AgZn3 (P63/mmc); r2SCAN; average Ag Bader charge -0.38 e; average Zn Bader charge 0.13 e
CsCl-type LaCd (Pm-3m); r2SCAN; average La Bader charge 1.14 e; average Cd Bader charge -1.14 e
YMoN3 (Cmcm); r2SCAN; average Y Bader charge 2.14 e; average Mo Bader charge 2.22 e; average N Bader charge -1.45 e
hexagonal Ba3SrGa3 (P63/mmc); r2SCAN; average Ba Bader charge 0.97 e; average Sr Bader charge 1.10 e; average Ga Bader charge -1.34 e
monoclinic HfTaNiP (P21/m); r2SCAN; average Hf Bader charge 1.53 e; average Ta Bader charge 1.10 e; average Ni Bader charge -1.10 e; average P Bader charge -1.53 e
trigonal CsTlCaCl6 (P312); r2SCAN+rVV10; average Cs Bader charge 0.90 e; average Tl Bader charge 1.41 e; average Ca Bader charge 1.60 e; average Cl Bader charge -0.65 e
tetragonal Mg4Pd5Ag (P4/mmm); r2SCAN; average Mg Bader charge 1.58 e; average Pd Bader charge -1.27 e; average Ag Bader charge -0.01 e
rhombohedral IrPt (R-3m); r2SCAN; average Ir Bader charge 0.08 e; average Pt Bader charge -0.08 e
tetragonal LaPt3Si (P4mm); r2SCAN; average La Bader charge 1.72 e; average Pt Bader charge -1.08 e; average Si Bader charge 1.51 e
tetragonal La2Cu4GaAl3 (P-4m2); r2SCAN; average La Bader charge 1.49 e; average Cu Bader charge -1.38 e; average Ga Bader charge -0.27 e; average Al Bader charge 0.93 e
orthorhombic La4Pt7 (C222); r2SCAN; average La Bader charge 1.64 e; average Pt Bader charge -0.94 e
orthorhombic YAlSe3 (Cmc21); r2SCAN+rVV10; average Y Bader charge 1.97 e; average Al Bader charge 2.22 e; average Se Bader charge -1.40 e
monoclinic ScAlO3 (P21/m); r2SCAN; average Sc Bader charge 2.11 e; average Al Bader charge 2.58 e; average O Bader charge -1.56 e
hexagonal Sc3Rh2IrSn3 (P-62m); r2SCAN; average Sc Bader charge 1.59 e; average Rh Bader charge -1.55 e; average Ir Bader charge -1.60 e; average Sn Bader charge -0.03 e
trigonal RbPa(PO4)2 (P-3); r2SCAN; average Rb Bader charge 0.92 e; average Pa Bader charge 3.15 e; average P Bader charge 3.86 e; average O Bader charge -1.48 e
cubic Ca3Ni6Zn2 (Im-3m); r2SCAN; average Ca Bader charge 1.24 e; average Ni Bader charge -0.50 e; average Zn Bader charge -0.22 e